transition-state theory on rev-vdW-DF2//r2SCAN+rVV10 run on amorphous Si3N4 surface with 4.3 NH2 nm⁻² and 4.3 NH nm⁻², reaction [C4H7O2]* + HfCl4 → Cl* + [C4H7O2]HfCl3 at a full inhibitor layer of butanoic acid (bound by nPrCOOH + NH2* → C4H7O2* + NH3; 4.3 per nm²), less one molecule per cell,, 1.16 nm² surface unit cell, gas-phase pressure of 10 Pa (remark: not checked against measurements; an unconfirmed saddle; its edge-sharing tetrahedra may be unusually reactive; one patch of a glass that a learned potential made; the slab has a lower form; with estimated vibrations) finished: log10(k/s⁻¹) from the adsorbed state at 250 °C = -4.6
transition-state theory on ωB97M-V//r2SCAN+rVV10 run on amorphous SiO2 with 4.1 OH per 100 Å² of surface, reaction O-H* + Ti(NMe2)4 → O-Ti(NMe2)3* + HNMe2 (Ti(NMe2)4 = tetrakis(dimethylamido)titanium) at a full inhibitor layer of acetic acid (bound by AcOH + OH* → C2H3O2* + H2O; 3.4 per nm²), 1.45 nm² surface unit cell, gas-phase pressure of 10 Pa (remark: not checked against measurements; from a constrained structure, not a true saddle; one patch of a glass that a learned potential made; the slab has a lower form; with estimated vibrations) finished: log10(k/s⁻¹) from the adsorbed state at 250 °C = 0.4
transition-state theory on rev-vdW-DF2//r2SCAN+rVV10 run on clean Ru(0001) surface, reaction Ru(PhEt)(Et-chd) → Ru(PhEt)* + Et-chd* (Ru(PhEt)(Et-chd) = (1-ethyl-1,4-cyclohexadiene)(ethylbenzene)ruthenium) at a full inhibitor layer of pyridine (bound by pyridine → pyridine*; 2.5 per nm²), 1.57 nm² surface unit cell, gas-phase pressure of 10 Pa (remark: not checked against measurements; from a constrained structure, not a true saddle; its electronic state is in doubt; the inhibitors move aside, over an unknown barrier; with estimated vibrations) finished: log10(k/s⁻¹) from the adsorbed state at 250 °C = -32.2
transition-state theory on optB88-vdW//r2SCAN+rVV10 run on amorphous HfO2 with 6.7 OH per 100 Å² of surface, reaction O-[C3H9Si]* + Hf(NMe2)4 → O-Hf(NMe2)3* + [C3H9Si]NMe2 (Hf(NMe2)4 = tetrakis(dimethylamido)hafnium) at a full inhibitor layer of (diethylamino)trimethylsilane (bound by SiMe3(NEt2) + H* → SiC3H9* + C4H11N; 2.5 per nm²), less one molecule per cell,, 1.19 nm² surface unit cell, gas-phase pressure of 10 Pa (remark: not checked against measurements; an unconfirmed saddle; one patch of a glass that a learned potential made; other bonds change too; with estimated vibrations) finished: log10(k/s⁻¹) from the adsorbed state at 250 °C = -7.5
transition-state theory on HSE06-D3(BJ)//r2SCAN+rVV10 run on amorphous Al2O3 with 7.2 OH per 100 Å² of surface, reaction iPrOH → OiPr* + H* (by O-H scission; iPrOH = isopropanol), 1.11 nm² surface unit cell, gas-phase pressure of 10 Pa (remark: r2SCAN+rVV10 missed its lab check on sticking probabilities; one patch of a glass that a learned potential made; the slab has a lower form; with estimated vibrations) finished: log10(k/s⁻¹) from the adsorbed state at 250 °C = 7.8